Calculated properties

Q: What does RPBE give for migration of O along a Σ3 [1-10](112) symmetric tilt grain boundary in fcc-Rh (remark: the same calculation in r2SCAN missed its lab check)?
A: The segregation energy from the energetically most favorable site in bulk rhodium (negative if exothermic) is -0.90 eV.